Crystal & System & Method & Wiberg bond order from Mn to Cl & Lowest Wiberg bond order from Mn to water & Highest Wiberg bond order from Mn to water \\
\hline
[MnCl(H$_{2}$O)$_{5}$]+ in water & geometry: octahedral, multiplicity: 6 & ωB97M-V/SMD//B3LYP-D4 with no outer waters & 0.31 & 0.13 & 0.14 \\